TiWPt2Al4 (space group Pmm2), neutral Al vacancy (site 2 of 4), 32-atom cell, from the pure elements; MACE-MPA-0 (machine-learned potential); formation energy 2.22 eV
VMo2CrN4 (space group P-6m2), (11-20) surface, 5.5 Å film; LDA; DOS near EF (about ±0.2 eV) 0.692 states/eV per atom
In4Ga3Sb7 (space group Imm2), Va(Ga)[0] defect (site 2 of 3), 28-site supercell, all Δμ = 0 relative to the elemental phases; r2SCAN+D4 (remark: doubtful: it includes the strain energy of another functional's geometry); formation energy 2.53 eV
K2AgAuTe2 (11-20) surface (space group P-6m2), 4.7 Å thick film; HSE06; computed energy band gap 2.46 eV